Computed values

## Sc3MgO (scandium magnesium oxide) (space group Pm-3m, No. 221), lattice parameters set to Sc3ZnO values
r2SCAN results
average nearest-neighbor distance: 2.353 angstrom
mean distance d_avg of the 12 nearest atoms from the Mg site: 3.073 angstrom

## Fr2Mn2BrCl5 (space group Amm2, No. 38), under uniaxial strain of +2.4% in the [100] direction, other dimensions fixed
HSE06 results
remark: not the ground state
average nearest-neighbor distance: 2.818 angstrom
distance from bromine to the closest atom in its first coordination shell: 2.734 angstrom
longest Br–neighbour distance in the first coordination sphere: 2.734 angstrom

## magnesium orthostannate (Mg2SnO4) (space group Pbam, No. 55), lattice parameters set to Cd2SnO4 values
r2SCAN results
average nearest-neighbor distance: 2.123 angstrom
mean distance d_avg of the 6 nearest atoms from the Mg site: 2.250 angstrom

## Ba4BiAs3O10 (space group P1), on the lattice of Ba4BiSb3O10
PBEsol results
average nearest-neighbor distance: 2.019 angstrom
average As-site bond length (first coordination sphere): 1.922 angstrom